DFT results

LaAlN2 (space group I-42d, tetragonal) | r2SCAN | net magnetization: 0.00 μB/atom
LiNbO3-type MgTiO3 (space group R3c) | PBEsol | net magnetization: 0.00 μB/atom
Lu2TlC (space group P6_3/mmc, hexagonal) | r2SCAN | net magnetization: 0.00 μB/atom
NaAgPb5 (space group P4/mmm, tetragonal) | r2SCAN+rVV10 | net magnetization: 0.00 μB/atom